Calculated properties

Within r2SCAN+rVV10, chalcopyrite ZnSiAs2 is found to have a volumetric mass density of 4.75 g/cm3, an energy relative to competing phases of -111 meV per atom and a cohesive energy of 3.42 eV per atom. In experiments on it, the density is 4.69 g/cm³ (chalcopyrite, pycnometric).